Simulation summary

Formula; Case; Theory; Remark; C11 [GPa]; C12 [GPa]; C13 [GPa]; C33 [GPa]; C44 [GPa]
wurtzite Al0.67Sc0.33N with Ga on 16.7% of the cation sites; (0001) film at +3% biaxial strain, one quasi-random Al24Sc16Ga8N48 cell, single domain; DFT (PBEsol); not checked against measurements; 268; 131; 124; 135; 110